DFT results

When surface Co(CO)₃(NO) splitting into Co(CO)₃ and NO, all adsorbed, on Co/Si-terminated CoSi(100) precovered with 3.4 CO per nm² (simulation cell of 1.17 nm² in the surface plane) is calculated with harmonic transition-state theory on rev-vdW-DF2 (remark: this method missed its lab check on clean surfaces' barriers; the barrier may be too high, as the path starts above the reactants' lowest state; may be too fast, as any rise to the separated fragments isn't counted), the log₁₀ of the reaction probability per gas-surface collision at 300 °C, without blocking by the layer is 0.0.

We ran harmonic transition-state theory on RPBE//rev-vdW-DF2 on chd* → cyclo[CH₂CHCHCHCHCH]* + H* on Rh(111) with 9.9 F nm⁻² preadsorbed (1.01 nm² cell, chd: 1,3-cyclohexadiene) (remark: any barrier to entering the layer is left out; may be too fast, as any rise to the separated fragments isn't counted) and found that its log₁₀ of the reaction probability per gas-surface collision at 300 °C, without blocking by the layer is -3.1.

We ran harmonic transition-state theory on RPBE//rev-vdW-DF2 on the reaction Al(CH3)2Cl* → Al(CH3)2* + Cl* on Al-terminated Al3Ti(110) precovered with 3.6 CH3CH(CH3)O per nm² (1.4 nm² cell) (remark: the saddle has no imaginary mode on a rigid slab; the layer rearranges into a higher form than its reference, and a lower one may exist; any barrier to entering the layer is left out; may be too fast, as any rise to the separated fragments isn't counted) and found that its log₁₀ of the reaction probability per gas-surface collision at 300 °C, without blocking by the layer is -19.1.

When the splitting of surface-bound NbBr₅ into adsorbed NbBr₄ and one bromine adatom on the silicon-terminated (10-12) face of NbSi₂ precovered with 16.9 niobium atoms per square nanometer (simulation cell of 1.53 nm² in the surface plane) is calculated with harmonic transition-state theory on optB88-vdW//rev-vdW-DF2 (remark: the same calculation in rev-vdW-DF2 missed its lab check on clean surfaces' barriers; the surface itself rearranges; counts from the reactant's rearranged layer; the layer is metastable; only an estimate, as no saddle converged; may be too fast, as any rise to the separated fragments isn't counted), the log10 of the reaction probability per incident gas molecule at 300 °C is 0.0.

We ran harmonic transition-state theory on RPBE//rev-vdW-DF2 on the surface reaction *HCl → *Cl + *H on the Ru(0001) surface already carrying 6.9 chlorine atoms per nm² (simulation cell of 1.02 nm² in the surface plane) (remark: any barrier to entering the layer is left out; the saddle is mainly another motion than the bond's breaking) and found that its log₁₀ of the reaction probability per gas-surface collision at 300 °C, without blocking by the layer is -9.0.

We ran harmonic transition-state theory on optB88-vdW//rev-vdW-DF2 on the surface reaction SiH₃CH₃* → SiH₂CH₃* + H* on silicon-terminated TaSi₂(10-12) precovered with 7.9 CH₃O/nm² (simulation cell of 1.53 nm² in the surface plane) (remark: the same calculation in rev-vdW-DF2 missed its lab check on clean surfaces' barriers; the layer has a lower arrangement that the search missed; the surface itself rearranges; counts from the reactant's rearranged layer; the top may be too high, as its layer is in a higher form than the reactant's; the search may have missed a lower arrangement of the layer; may include a further rebuilding of the surface; the barrier may be far too high, as the top wasn't joined to the reactant; any barrier to entering the layer is left out; no saddle, as the path falls straight to the products) and found that its log₁₀ of the reaction probability per gas-surface collision at 300 °C, without blocking by the layer is -7.7.

We ran harmonic transition-state theory on optB88-vdW//rev-vdW-DF2 on IrF₆(a) → IrF₅(a) + F(a) on the Ir(211) surface with a preadsorbed oxygen density of 7.3 atoms/nm² (simulation cell of 1.09 nm² in the surface plane) (remark: the same calculation in rev-vdW-DF2 missed its lab check on clean surfaces' barriers; the layer rearranges into a higher form than its reference, and a lower one may exist; any barrier to entering the layer is left out; may be too fast, as any rise to the separated fragments isn't counted) and found that its log₁₀ of the reaction probability per gas-surface collision at 300 °C, without blocking by the layer is 0.0.

When the decomposition of surface-bound Si₃H₈ to surface-bound SiH₃SiH₂SiH₂ and H on Si-terminated MnP-type RhSi(011) (b < a < c) bearing a F precoverage of 10.1 per nm² (simulation cell of 1.58 nm² in the surface plane) is calculated with harmonic transition-state theory on r²SCAN+rVV10//rev-vdW-DF2 (remark: the same calculation in rev-vdW-DF2 missed its lab check on clean surfaces' barriers; the layer has a lower arrangement that the search missed; the surface itself rearranges; counts from the reactant's rearranged layer; may include a further rebuilding of the surface; a lower path, on which other bonds change too, may exist; the barrier may be too low, as DFT didn't follow the whole path; any barrier to entering the layer is left out; DFT didn't follow the whole path), the log₁₀ of the reaction probability per gas-surface collision at 300 °C, without blocking by the layer is 0.0.